We ran LAK on r2SCAN geometries on an O atom (bonded to 4 Zn; 3.83 Å from the defect) at an O vacancy holding one H (charge -1; as H on metal; the missing O was bonded to 3 Ga; nearest metals Ga at 1.5 Å, Ga at 1.9 Å, Ga at 2.0 Å, Zn at 2.5 Å and Zn at 3.4 Å) in a-GaZnO (Ga:Zn = 1:2) (remark: such values missed their lab check; a learned potential made the glass; it may ionize in a larger cell; metals trap two of the electrons, and in HSE06 such forms are almost never as stable as charge +1) and found that its quadrupole coupling C_Q of ¹⁷O is -0.70 MHz.